DFT-PBEsol predicts that KIn2TiCl6 in R3 (-3% uniaxial strain along [1-100], other dimensions held) has an electronic DOS in a window of about ±0.2 eV centered on the Fermi energy of 0.682 states/eV per atom, a spin polarisation in the vicinity of the Fermi level of 100 % and a largest local magnetic moment (spin contribution) of 0.869 μB. rMS-RPBEl gives HfVSe2Te2 in P3m1 (at 1.5 GPa) an electronic DOS in a window of about ±0.2 eV centered on the Fermi energy of 0.468 states/eV per atom, a spin polarisation in the vicinity of the Fermi level of 57.20 % and a largest local magnetic moment (spin contribution) of 1.556 μB.